Calculations on tetragonal SnGaMg$_{4}$ in P4/mmm with SevenNet-l3i5 (machine-learned potential) yield a c$_{44}$ of 18.04 GPa, a polycrystalline Poisson's ratio ν (Hill average) of 0.343, a longitudinal sound velocity v$_{l}$ (polycrystalline) of 4.512 km s⁻¹, an aggregate shear-wave velocity V$_{S}$ of 2.205 km s⁻¹ and an elastic-constant Debye temperature T$_{D}$ of 253.4 K.

With PET-MAD-S 1.6 (machine-learned potential), we obtain for La2Ir3Hg in R-3m a c$_{44}$ of 26.75 GPa, a highest zone-center phonon frequency of the computed cell of 197.5 cm⁻¹, a polycrystalline Poisson's ratio ν (Hill average) of 0.371, a longitudinal sound velocity v$_{l}$ (polycrystalline) of 3.619 km s⁻¹, an aggregate shear-wave velocity V$_{S}$ of 1.640 km s⁻¹ and an elastic-constant Debye temperature T$_{D}$ of 202.1 K.

With PET-OMat-S (machine-learned potential), we obtain for rhombohedral Ga$_{7}$Zn$_{2}$Ca$_{2}$Sr in R$\bar{3}$m a c$_{44}$ of 23.42 GPa, a highest zone-center phonon frequency of the computed cell of 211.4 cm⁻¹, a mixing enthalpy with respect to R$\bar{3}$m SrCa$_{2}$Zn$_{9}$ and R$\bar{3}$m SrCa$_{2}$Ga$_{9}$ of -35.57 meV atom⁻¹, a polycrystalline Poisson's ratio ν (Hill average) of 0.241, a longitudinal sound velocity v$_{l}$ (polycrystalline) of 3.981 km s⁻¹ and an aggregate shear-wave velocity V$_{S}$ of 2.325 km s⁻¹.

With MACE-MPA-0 (machine-learned potential), we obtain for tetragonal Ni$_{6}$SiS$_{2}$ in I4mm a c$_{44}$ of 51.95 GPa, a polycrystalline Poisson's ratio ν (Hill average) of 0.331, a longitudinal sound velocity v$_{l}$ (polycrystalline) of 5.590 km s⁻¹, an aggregate shear-wave velocity V$_{S}$ of 2.810 km s⁻¹ and an elastic-constant Debye temperature T$_{D}$ of 406.0 K.

Calculations on V8Pd in I4/mmm with MACE-MPA-0 (machine-learned potential) yield a c$_{44}$ of 44.79 GPa, a highest zone-center phonon frequency of the computed cell of 264.0 cm⁻¹, a polycrystalline Poisson's ratio ν (Hill average) of 0.376, a longitudinal sound velocity v$_{l}$ (polycrystalline) of 6.020 km s⁻¹, an aggregate shear-wave velocity V$_{S}$ of 2.682 km s⁻¹ and an elastic-constant Debye temperature T$_{D}$ of 378.4 K.

With PET-OMat-S (machine-learned potential), we obtain for tetragonal Al$_{2}$GaFe$_{3}$ in P4/mmm a c$_{44}$ of 119.1 GPa, a polycrystalline Poisson's ratio ν (Hill average) of 0.312, a longitudinal sound velocity v$_{l}$ (polycrystalline) of 6.226 km s⁻¹, an aggregate shear-wave velocity V$_{S}$ of 3.252 km s⁻¹ and an elastic-constant Debye temperature T$_{D}$ of 473.6 K.

Calculations on tetragonal AlGa$_{2}$MgCa in I$\bar{4}$m2 with PET-OMat-S (machine-learned potential) yield a c$_{44}$ of 37.76 GPa, a polycrystalline Poisson's ratio ν (Hill average) of 0.231, a longitudinal sound velocity v$_{l}$ (polycrystalline) of 5.129 km s⁻¹, an aggregate shear-wave velocity V$_{S}$ of 3.033 km s⁻¹ and an elastic-constant Debye temperature T$_{D}$ of 360.6 K.

Calculations on Sn3As2S6 in P-3 with MACE-MPA-0 (machine-learned potential) yield a c$_{44}$ of 15.79 GPa, a polycrystalline Poisson's ratio ν (Hill average) of 0.353, a longitudinal sound velocity v$_{l}$ (polycrystalline) of 3.352 km s⁻¹, an aggregate shear-wave velocity V$_{S}$ of 1.599 km s⁻¹ and an elastic-constant Debye temperature T$_{D}$ of 179.5 K.